First-principles data

| Compound | Symmetry | System | Theory | Remark | Result | lab value |
|---|---|---|---|---|---|---|
| Ti₃WRu₄ | R-3m | neutral vacant ruthenium site (VRu) (next to 7 Ti and 1 W), 32-site supercell | PBEsol | - | D(E) averaged from about 0.4 eV below to about 0.4 eV above EF 0.863 states/eV per atom | - |
| PdZn₇ | Fm-3m | neutral oxygen interstitial (Oᵢ), 32-site supercell | r²SCAN | - | D(E) averaged from about 0.4 eV below to about 0.4 eV above EF 0.229 states/eV per atom | - |
| YScPd₄Sn₂ | R-3m | aluminum substituting for tin (AlSn), on 1 of 8 sublattice sites | PBEsol | - | D(E) averaged from about 0.4 eV below to about 0.4 eV above EF 0.491 states/eV per atom | - |
| TiWCN | P3 | neutral vacant tungsten site (VW) (next to 3 C and 3 N), 36-site supercell | rMS-RPBEl | doubtful: the cells may differ in a second way, such as a distortion that only some of them made, so their differences needn't come from the stated change | D(E) averaged from about 0.4 eV below to about 0.4 eV above EF 0.385 states/eV per atom | - |
| TaCo₂ | Fd-3m | rhenium substituting for tantalum (ReTa), on 1 of 8 sublattice sites | HSE06 | - | D(E) averaged from about 0.4 eV below to about 0.4 eV above EF 0.552 states/eV per atom; spin polarization near the Fermi level -2.97 %; maximum site-projected spin moment 2.256 μ_B | - |
| MnPd₆Bi | P4/mmm | - | PBEsol | - | D(E) averaged from about 0.4 eV below to about 0.4 eV above EF 0.674 states/eV per atom; spin polarization near the Fermi level 10.81 %; maximum site-projected spin moment 3.990 μ_B | - |
| CsCl-type iron monosilicide | - | osmium substituting for iron (OsFe), with 12.5% osmium | LDA+SOC | - | D(E) averaged from about 0.4 eV below to about 0.4 eV above EF 0.444 states/eV per atom | - |
| FePtPdCu | I-4m2 | - | r2SCAN+rVV10 | - | D(E) averaged from about 0.4 eV below to about 0.4 eV above EF 0.402 states/eV per atom; spin polarization near the Fermi level -39.19 %; maximum site-projected spin moment 3.469 μ_B | - |
| TiMoNi2Al4 | Pmm2 | neutral Al vacancy (next to 6 Al, 2 Mo, 2 Ni and 2 Ti), 32-atom cell | r²SCAN | - | D(E) averaged from about 0.4 eV below to about 0.4 eV above EF 0.644 states/eV per atom | - |
| RuAl₅ | I4/mcm | - | HSE06 | - | D(E) averaged from about 0.4 eV below to about 0.4 eV above EF 0.360 states/eV per atom | - |
| Sn₅Ge₇ | Cm | silicon substituting for germanium (SiGe) (site 2 of 7), with 14.3% silicon | r²SCAN | - | D(E) averaged from about 0.4 eV below to about 0.4 eV above EF 0.061 states/eV per atom | - |
| Nb₃Au₂ | I4/mmm | iridium substituting for gold (IrAu), with 25% iridium | SCAN | - | D(E) averaged from about 0.4 eV below to about 0.4 eV above EF 0.709 states/eV per atom | - |
| MnAl₃ | I4/mmm | - | HISS | - | D(E) averaged from about 0.4 eV below to about 0.4 eV above EF 0.329 states/eV per atom; spin polarization near the Fermi level -3.97 %; maximum site-projected spin moment 3.773 μ_B | - |
| Lu₅ScAl₂N | I4mm | - | HSE06 | - | D(E) averaged from about 0.4 eV below to about 0.4 eV above EF 0.653 states/eV per atom; ΔH_mix relative to Sc₆Al₂N (Fm-3m) and Lu₆Al₂N (Fm-3m) 5.713 meV atom⁻¹ | - |
| La₄AsTe₃ | R-3m | neutral vacant tellurium site (VTe) (site 1 of 2), 32-site supercell | HSE06 | - | D(E) averaged from about 0.4 eV below to about 0.4 eV above EF 0.476 states/eV per atom | - |
| Zr5Ti3N8 | P2/m | neutral Zr-on-Ti antisite (site 2 of 3), 32-atom cell | r2SCAN+D3(BJ)-ATM | - | D(E) averaged from about 0.4 eV below to about 0.4 eV above EF 0.359 states/eV per atom | - |
| Hf₅AlSn₂ | C2/c | neutral vacant hafnium site (VHf) (15-fold site), 32-site supercell | PBEsol | - | D(E) averaged from about 0.4 eV below to about 0.4 eV above EF 0.845 states/eV per atom | - |
| Sc₃GeN₂ | P6₃/mmc | - | PBEsol | - | D(E) averaged from about 0.4 eV below to about 0.4 eV above EF 0.224 states/eV per atom | - |
| Fe₅Ge₃ | Im-3m | - | mBEEF | - | D(E) averaged from about 0.4 eV below to about 0.4 eV above EF 0.779 states/eV per atom; spin polarization near the Fermi level -45.87 %; maximum site-projected spin moment 2.574 μ_B | Fe5Ge3 (B8_2, P63/mmc): ordered moment = 1.9 μB (for Fe, 0 K, 2d site) |
| VNiSi | P3m1 | tin substituting for silicon (Sn_Si) (next to 4 Ni and 6 V), on 1 of 12 sublattice sites | N12 | - | D(E) averaged from about 0.4 eV below to about 0.4 eV above EF 0.819 states/eV per atom; spin polarization near the Fermi level 0.09 %; total magnetization of the cell 2.804 μ_B; maximum site-projected spin moment 0.387 μ_B | - |
| URhAl | P-62m | ruthenium substituting for rhodium (RuRh) (next to 6 Al and 3 U), with 16.7% ruthenium | PBEsol | - | D(E) averaged from about 0.4 eV below to about 0.4 eV above EF 1.728 states/eV per atom; spin polarization near the Fermi level 48.51 %; total magnetization of the cell 10.65 μ_B; maximum site-projected spin moment 1.551 μ_B | - |
| Ba2SnAl | Cm | - | r²SCAN | - | D(E) averaged from about 0.4 eV below to about 0.4 eV above EF 0.646 states/eV per atom | - |
| CrIr₂Rh | Amm2 | neutral vacant chromium site (VCr) (site 1 of 2), 32-site supercell | PBEsol | - | D(E) averaged from about 0.4 eV below to about 0.4 eV above EF 0.860 states/eV per atom; total magnetization of the cell 0.000 μ_B; maximum site-projected spin moment 0.000 μ_B | - |
| Mg₃Ni₂PdGa₃ | P-6 | - | HSE06 | - | D(E) averaged from about 0.4 eV below to about 0.4 eV above EF 0.290 states/eV per atom | - |